Fe2Co3Si [P-3m1] was studied in SevenNet-l3i5 (machine-learned potential), where its Hill-averaged shear modulus G_H equals 73.17 GPa, its Hill Young's modulus E_H equals 201.0 GPa, its c11 equals 433.5 GPa, its c12 equals 203.2 GPa, its c13 equals 181.6 GPa and its c33 equals 390.8 GPa.
CdBe2S3 [I-4m2] was studied in DFT (PBEsol), where its Hill-averaged shear modulus G_H equals 39.53 GPa, its Hill Young's modulus E_H equals 102.3 GPa, its c11 equals 141.2 GPa, its c12 equals 34.03 GPa and its c13 equals 65.30 GPa.